| compound | symmetry | case | functional | remark | result |
|---|---|---|---|---|---|
| tritin tetraoxide | No. 14 | neutral O vacancy, site 4e at 0.23 0.68 0.5, O-rich | r2SCAN+rVV10 | - | formation enthalpy 4.4 eV |
| LaZn3As3 | No. 62 | Zr at the La position, in the growth that favours it most | r2SCAN with HSE06 band edges | further charges may be stable | formation energy for EF in the middle of the band gap 1.62 eV |
| cubic K3Sb | Fm-3m | Sr on K's site, site 8c at 0.25 0.25 0.25, in the growth that favours it most | r2SCAN+rVV10 with HSE06 band edges | - | formation energy for EF in the middle of the band gap -0.23 eV |
| tungstenite (tungsten(IV) sulfide) | No. 194 | N-vacancy pair (N_S–V_W) | HSE06 hybrid DFT | N_S–v_W(-3) may not be converged; shallow levels aren't counted | most negative thermodynamically stable charge state -3 e |